Simulation summary

[PBEsol ΔSCF on r2SCAN+rVV10 geometries] pristine Ir(111), F atom (bonded to Mo, and to Ir of the surface; one of 3 alike) of intact adsorbed MoF6, surface coverage 0.98 nm⁻² (remark: its lab check passed, but had no case like this; partly dissociated, with a bond stretched by over 18%): F 1s BE (vs. E_F, one-point calibration to experiment) = 683.13 eV
[r2SCAN ΔSCF on HSE06 geometries] a-Al2O3/a-InGaZnO4 stack, added F atom (bonded to 1 Al at 1.73 Å and 1 In at 2.30 Å with an angle of 117°; 2.3 Å into the amorphous Al2O3 from the interface) at an O vacancy with added F (charge +1; 2.3 Å into the amorphous Al2O3 from the interface) in a stack (remark: atoms' shifts narrowly missed their lab check; one small model of the interface): F 1s peak position (binding energy, amorphous InGaZnO4 VBM at zero, calibrated to one experimental peak) = 684.16 eV
[HSE06 ΔSCF on r2SCAN+rVV10 geometries] hydroxylated monoclinic HfO2(-111) surface (2.3 terminal OH/nm², 2.3 bridging OH/nm²), F atom (bonded to 3 Hf of the surface) of reacted NF3 (split into FN (on O) and 2 × F (on Hf)), surface coverage 0.76 nm⁻² (remark: its lab check passed, but had no case like this; other products may be lower): F 1s XPS peak position on a binding-energy scale zeroed at the adsorbate-free surface's vacuum level and calibrated with one measured line = 690.60 eV
[RPBE ΔSCF on r2SCAN+rVV10 geometries] pristine Al(111), F atom (in F5W; bonded to W, and to Al of the surface; one of 2 alike) of reacted WF6 (split into F5W (on Al) and F (on Al)), surface coverage 0.91 nm⁻² (remark: its lab check passed, but had no case like this; other products may be lower): F 1s BE (vs. E_F, one-point calibration to experiment) = 684.70 eV
[PBEsol ΔSCF on r2SCAN+rVV10 geometries] pristine W(110), F atom (bonded to 2 W of the surface) of the adsorbed product of the step MoF6 → MoF5* + F*, surface coverage 0.88 nm⁻² (remark: its lab check passed, but had no case like this; the product may have lower forms): F 1s BE (vs. E_F, one-point calibration to experiment) = 684.47 eV
[PBEsol ΔSCF on r2SCAN+rVV10 geometries] hydroxylated α-Al2O3(0001), with 15.3 bridging OH per nm², F atom (in F4P; bonded to P; F-P 1.55 Å; one of 2 alike) of reacted PF5 (split into F4HOP (with OH from the slab, with no bond to the surface) and F (on Al)), coverage 0.73 per nm² (remark: its lab check passed, but had no case like this; other products may be lower): F 1s XPS peak position on a binding-energy scale zeroed at the adsorbate-free surface's vacuum level and calibrated with one measured line = 692.57 eV
[PBEsol ΔSCF on r2SCAN+rVV10 geometries] AlN(0001) with 75% F coverage relative to the top-layer Al sites, surface F atom (bonded to Al; 0.2 Å below the adsorbate-free surface's top heavy atom) beside reacted HCl (split into Cl (on Al) and H (on F)), surface coverage 1.00 nm⁻² (remark: its lab check passed, but had no case like this; the slab has an unscreened polarization field; the slab's own field lowers the top's lines by roughly 0.55 eV against the substrate's; other products may be lower): F 1s XPS peak position on a binding-energy scale zeroed at the adsorbate-free surface's vacuum level and calibrated with one measured line = 690.81 eV
[r2SCAN ΔSCF on r2SCAN+rVV10 geometries] fluorinated (111) surface of cubic bixbyite Y2O3 with 3.1 bridging F atoms per nm², surface F atom (bonded to 3 Y; level with the surface's top heavy atom) (remark: its lab check passed, but had no case like this): F 1s binding energy (referenced to the vacuum level, calibrated to one measured line) = 689.05 eV
[PBEsol ΔSCF on HSE06 geometries] a-HfO2/a-In3GaZn2O8 stack, added F atom (bonded to 1 Zn at 1.99 Å, 1 Hf at 2.17 Å and 1 Ga at 2.17 Å; 0.6 Å into the amorphous In3GaZn2O8 from the interface) at an O vacancy with added F (charge +1; 0.6 Å into the amorphous In3GaZn2O8 from the interface) in a stack (remark: atoms' shifts narrowly missed their lab check; one small model of the interface; includes a wider rearrangement of the stack): F 1s peak position (binding energy, amorphous In3GaZn2O8 VBM at zero, calibrated to one experimental peak) = 684.27 eV
[PBEsol ΔSCF on r2SCAN+rVV10 geometries] α-quartz SiO2(0001) with 9.7 F per nm², surface F atom (bonded to Si; 0.9 Å below the surface's top heavy atom; one of 7 alike) (remark: its lab check passed, but had no case like this): F 1s binding energy (referenced to the vacuum level, calibrated to one measured line) = 693.36 eV
[PBEsol ΔSCF on r2SCAN+rVV10 geometries] Ru(0001), with a quarter layer of O in hcp hollows (2×2), F atom (bonded to 2 Ru of the surface) of reacted hexafluorobutadiene (split into F (on Ru) and C4F5 (on O and Ru)), coverage 0.99 per nm² (remark: its lab check passed, but had no case like this; other products may be lower): F 1s BE (vs. E_F, one-point calibration to experiment) = 683.03 eV
[RPBE ΔSCF on r2SCAN+rVV10 geometries] distorted cubic TaN(100) without adsorbates, F atom (bonded to Ta of the surface; F-surface Ta 1.91 Å; one of 2 alike) of reacted NF3 (split into N (on Ta) and 3 × F (on Ta)), surface coverage 0.65 nm⁻² (remark: its lab check passed, but had no case like this; the thin slab distorts; the surface is metastable, as it has a lower form; the slab is probably too thin, so it may be 0.4 eV off; other products may be lower): F 1s BE (vs. E_F, one-point calibration to experiment) = 684.11 eV